## NiAs-type NiBi, (10-10) surface plane, 14.2 Å thin film
PET-OMat-S (machine-learned potential) results
surface energy per unit area: 0.78 J m⁻²

## L12 MnNi3 in Pm-3m, cubic, C_i[0], 32-atom simulation cell
PBE results
largest displacement magnitude among host-lattice atoms: 0.074 Å

## Pb2SeTe in Pmc21, (010) surface, 22.6 Å film
PBEsol results
work function φ: 3.62 eV

## HfNb3S8 in P-3m1, trigonal, two-dimensional structure, 2 monolayers
optB88-vdW results
electronic DOS in a window of about ±0.2 eV centered on the Fermi energy: 0.458 states/eV per atom

## W2MoSi6 in C2/m, monoclinic, (1 0 0) surface plane, 5.9 Å thin film
PBEsol results
electronic DOS in a window of about ±0.2 eV centered on the Fermi energy: 0.471 states/eV per atom

## ordered Sb2S1.5Te1.5 in C2/m, monoclinic
PBE+D3(BJ) results
enthalpy of formation: -0.21 eV per atom

## TaWS2Te2 in Cm, monoclinic, two-dimensional structure, 1L
vdW-DF-cx results
remark: doubtful
work function φ: 5.62 eV

## Ga6N3P2As in P3m1, trigonal, Mg_Ga (site 1 of 6), dopant: Mg, 16.7%
r2SCAN results
electronic DOS in a window of about ±0.4 eV centered on the Fermi energy: 0.142 states/eV per atom

## ordered Al1.5In0.5O3 in R3, rhombohedral
PBEsol+D3 results
directionally averaged hole effective mass (harmonic mean): 2.243 m0
alloy formation enthalpy from the R-3c parent compounds In2O3 and Al2O3: 45.02 meV per atom

## In4NPAs2 in Cm, monoclinic, (0 1 0) surface plane, 10.3 Å thin film
PBE results
mean nearest-neighbour distance: 2.385 Å
slab thickness between the outermost nuclei: 9.145 Å
minimum atomic pair distance r_min: 2.098 Å

## Cu3Ni in Pm-3m, (111) surface, 6.1 Å film
PBE results
work function φ: 4.79 eV

## Mo2SBr2 in Cmcm, orthorhombic, Se_Br (2-fold site), site fraction 1/12
r²SCAN+rVV10 results
theoretical largest spacing between adjacent energy levels near the Fermi level: 1.035 eV
theoretical HOMO-LUMO gap: 0.000 eV
measured: Mo2SBr2 (Cmcm): band gap 1.64 eV (single crystal, 298 K, cleaved surface, p-type, scanning tunneling spectroscopy)